Formula & Space group & Method & Result \\
\hline
SrAuIn & Pnma & r²SCAN & single-crystal elastic constant C11 83.7 GPa; single-crystal elastic constant C12 27.3 GPa; single-crystal elastic constant C13 42.5 GPa; single-crystal elastic constant C22 93.6 GPa; single-crystal elastic constant C23 53.4 GPa; single-crystal elastic constant C33 74.7 GPa \\
BaSnGe & P3m1 & r²SCAN & ΔE$_{hull}$ 11 meV atom⁻¹; cohesive energy of the solid 3.71 eV atom⁻¹; crystal density 5.69 g/cm^3; formation energy per atom including spin-orbit coupling -0.652 eV atom⁻¹ \\
C14H8AgN5 & C2/c & r2SCAN+rVV10 & mean atoms-in-molecules (AIM) charge on Ag 0.67 e; mean atoms-in-molecules (AIM) charge on C 0.37 e; mean atoms-in-molecules (AIM) charge on N -1.31 e; mean atoms-in-molecules (AIM) charge on H 0.09 e \\
RaLuSi$_{4}$N$_{7}$ & P6$_{3}$mc & r²SCAN & N 2p orbital occupancy per atom 4.5; occupied N 2p band centre relative to the VBM -3.18 eV \\
Ba$_{3}$Au$_{4}$In$_{4}$ & Immm & r²SCAN & unscreened Drude plasma energy 3.92 eV; minimum unscreened ħω_p over polarizations 3.28 eV; lowest plasmon energy ħω_pl 9.02 eV; localised surface plasmon Q factor (−ε$_{1}$/ε$_{2}$) for 633 nm light 0.85; solar absorptance of an opaque sample 37 %; luminous transmittance T$_{lum}$ for a 10 nm thin film 43 % \\
Sc$_{6}$Ni$_{5}$Pt & Cmmm & r²SCAN & V/N 16.0 Å³ per atom \\
C5H6N2OS & P21/c & HSE & calculated VBM–CBM gap 3.73 eV \\
C$_{7}$H$_{5}$N$_{3}$S$_{2}$ & P2$_{1}$/c & r2SCAN+rVV10 shifted to the HSE06 gap & static index of refraction (electronic only) 2.01; high-frequency dielectric constant 4.03; refractive index n (λ = 589 nm) 2.15; Δn (long-wavelength limit) 0.579; optical birefringence at 589 nm 0.752; Abbe value 6.8 \\